Simulation summary

r2SCAN+rVV10 predicts that NbGe2(10-10)/Mg(10-10), lattice match 2 has an ideal work of separation of 1.79 J/m^2, a minimum atom–atom distance between film and substrate of 2.66 angstrom and a Φ(film) − Φ(substrate) of 1.02 eV.

r²SCAN predicts that the LaPt–a-Al2O3 interface (remark: a learned potential made the glass) has a separated-electrode WF of 2.54 eV and a work of separation with slabs frozen at the interface geometry of 2.27 J/m^2.

r2SCAN+rVV10 with HSE06 band edges gives the HfO2(010) (Pbca)/CaSb2O6(10-12) heterojunction, lattice match 2 a valence-band edge of the film above that of the substrate of -0.505 eV and a conduction-band edge of the film above that of the substrate of 0.701 eV.

r2SCAN+rVV10 with HSE06 band edges gives P4/ncc Sr3SiO5(110) on Pnma SrCO3(101) a valence-band edge of the film above that of the substrate of 3.02 eV and a conduction-band edge of the film above that of the substrate of 2.23 eV.

r2SCAN+rVV10 predicts that Pnma GeSe(100) on P-3m1 ZrS2(0001) has an ideal work of separation of 0.319 J/m^2, a minimum atom–atom distance between film and substrate of 3.20 angstrom and an interface dipole Δ of -0.705 eV.

r2SCAN+rVV10 predicts that P21/c MoO2(10-1) on R-3m PtCoO2(0001), fit 2 has an ideal work of separation of 3.74 J/m^2, a minimum atom–atom distance between film and substrate of 1.97 angstrom and a Φ(film) − Φ(substrate) of -0.483 eV.

r2SCAN+rVV10 with HSE06 band edges predicts that I4/mmm MoSi2(001) on R-3m CuAlO2(01-12) (remark: this method failed a lab check: a barrier's change between two metals on one substrate) has an n-type Schottky barrier of 1.71 eV and a p-type Schottky barrier of 1.78 eV.

r2SCAN+rVV10 with HSE06 band edges gives the Cu2WS4(001)/AlInAs2(001) [zincblende (100)] heterojunction a valence-band edge of the film above that of the substrate of -1.64 eV and a conduction-band edge of the film above that of the substrate of -0.737 eV.